Calculations on orthorhombic MgHfB4 (space group Pmmm, No. 47) with SCAN yield a density of states within about 0.2 eV of the Fermi level of 0.204 states/eV per atom. With MACE-MPA-0 (machine-learned potential), we obtain for ZnCdAl4O8 (space group F-43m) a volume of 10.3 Å³ per atom. Calculations on monoclinic AuInO3 (space group C2/c, No. 15) (biaxially strained by -1% in the (010) plane) with DFT (PBE) yield a volume of 14.1 Å³ per atom. Calculations on monoclinic PtPdGeSi (space group P2_1/m, No. 11) with CHGNet 0.3.0 (machine-learned potential) yield a volume of 16.2 Å³ per atom.